Simulation summary

S₄Sc₃ (I4̄3d, no. 220) by TM => density of states within about 0.4 eV of the Fermi level 0.631 states/eV per atom
S₂Se₂Te₂Zr₃ (P3̄m1, no. 164), P-3m1 order with 0% unlike pairs by r2SCAN+D3(BJ) => density of states within about 0.4 eV of the Fermi level 0.211 states/eV per atom, energy relative to the P3m1 order with 33% unlike pairs -4.860 meV/atom